DFT results

## InFeB2O6 (R-3), +2% uniaxial strain along [11-20], other dimensions held
PBEsol results
remark: not the ground state; without LO-TO splitting
maximum zone-center phonon frequency (no LO-TO splitting): 1190 cm⁻¹

## NiGe (P4/nmm), -4.5% (110) biaxial strain, out-of-plane dimension fixed
PBEsol results
remark: without LO-TO splitting
maximum zone-center phonon frequency (no LO-TO splitting): 366 cm⁻¹

## NiHgF<sub>6</sub> (R-3)
PBEsol results
remark: without LO-TO splitting
maximum zone-center phonon frequency (no LO-TO splitting): 601 cm⁻¹

## LiRuF<sub>6</sub> (P312), (11-20)-plane biaxial strain: +3%
PBEsol results
remark: without LO-TO splitting
maximum zone-center phonon frequency (no LO-TO splitting): 636 cm⁻¹

## C (R-3m)
r²SCAN+rVV10 results
remark: doubtful: the k-mesh, or the interpolation on it, may be too coarse; without LO-TO splitting
maximum zone-center phonon frequency (no LO-TO splitting): 1613 cm⁻¹
lab value: C (diamond, Fd-3m): highest zone-centre phonon = 1332 cm⁻¹ (single crystal, T2g, Raman)

## Sr<sub>2</sub>Zn<sub>3</sub>O<sub>5</sub> (Immm)
r2SCAN results
remark: without LO-TO splitting
maximum zone-center phonon frequency (no LO-TO splitting): 610 cm⁻¹

## anti-CdI2-type Ti2O (P-3m1), +3% shear strain between [11-20] and [1-100]
PET-OMat-S (machine-learned potential) results
remark: without LO-TO splitting
maximum zone-center phonon frequency (no LO-TO splitting): 504 cm⁻¹

## CuIn<sub>2</sub> (I4/mcm), in the unit cell of AuIn<sub>2</sub>
PBEsol results
remark: without LO-TO splitting
maximum zone-center phonon frequency (no LO-TO splitting): 121 cm⁻¹

## Sr<sub>2</sub>AsCl (R-3m)
PBEsol+D3 results
remark: without LO-TO splitting
maximum zone-center phonon frequency (no LO-TO splitting): 164 cm⁻¹

## 1T-NbSe2 (P-3m1), -0.75% uniaxial strain along [1-100]
rVV10 results
remark: without LO-TO splitting
maximum zone-center phonon frequency (no LO-TO splitting): 290 cm⁻¹

## GaBNSb (P3m1)
PET-OMat-S (machine-learned potential) results
remark: without LO-TO splitting
maximum zone-center phonon frequency (no LO-TO splitting): 770 cm⁻¹

## MgCu<sub>5</sub> (Cmmm)
r2SCAN results
remark: without LO-TO splitting
maximum zone-center phonon frequency (no LO-TO splitting): 314 cm⁻¹

## Ga<sub>6</sub>Si<sub>5</sub> (R-3c), in the unit cell of Al<sub>6</sub>Si<sub>5</sub>
r2SCAN results
remark: without LO-TO splitting
maximum zone-center phonon frequency (no LO-TO splitting): 416 cm⁻¹

## TaRhCoZn (I-4m2), P = 20 GPa
HSE06 results
remark: without LO-TO splitting
maximum zone-center phonon frequency (no LO-TO splitting): 270 cm⁻¹

## TaW<sub>3</sub>Mo<sub>4</sub> (Pmmm), +1.5% (100) biaxial strain, out-of-plane dimension fixed
EAM (force field) results
remark: without LO-TO splitting
maximum zone-center phonon frequency (no LO-TO splitting): 246 cm⁻¹

## ZrNiCuAl (F-43m)
WC results
remark: without LO-TO splitting
maximum zone-center phonon frequency (no LO-TO splitting): 286 cm⁻¹